PET-OMAD-S+D3(BJ) (machine-learned potential) run on ordered In₀.₇₅Ga₀.₂₅Se (P3m1), -1% [0001] uniaxial strain finished: volume = 26.1 Å³/atom
PBE+U run on Al₄RhEu (Pmma) finished: volume = 19.3 Å³/atom
SevenNet-l3i5 (machine-learned potential) run on CuPtTa₂ (P4/mmm) finished: volume = 16.1 Å³/atom
DFT (PBE) run on Sn₂AgAu (P3̄m1) finished: volume = 23.9 Å³/atom